DFT results

| Compound | Symmetry | System | Method | Result | experiment |
|---|---|---|---|---|---|
| monoclinic Li2HfO3 | C2/m | +3% biaxial strain in the (001) plane, other dimensions held | GW (G0W0@PBEsol) | calculated smallest direct gap 6.691 eV | - |
| D022 NbAl3 | - | at 6 GPa | GGA-PBE | lattice constant a 3.799 Å; lattice constant c 8.502 Å; density 4.706 g/cm³; mean distance to the nearest neighbour 2.686 Å; shortest distance from Al to its first shell of neighbours 2.686 Å; longest distance from Al to its first shell of neighbours 2.851 Å | NbAl3 (DO22, I4/mmm) at ambient pressure: density 4.5 g/cm³ (approximate); NbAl3 (D0_22, I4/mmm) at ambient pressure: a = 3.845, c = 8.601 Å |